Simulation summary

Within hybrid DFT (HSE06), a regular As-As bond with added F near the interface of Al2O3 on As-terminated In0.5Ga0.5As(001) (1.2 Å into the In0.5Ga0.5As from interface 1, the upper As-terminated (001) face of In0.5Ga0.5As against Al2O3) (remark: one site in one model; shallow levels aren't counted; the passivant doesn't stay bonded at the defect; includes a wider rearrangement of the stack) is found to have a stable charge from the valence band maximum to the conduction band minimum of In0.5Ga0.5As of -1 e.